Computed values

Task: estimate the HISS result for Hf4GeC2Bi (11-20) [P-6m2, hexagonal] (d_slab = 6.7 Å).
Answer: electron work function 3.73 eV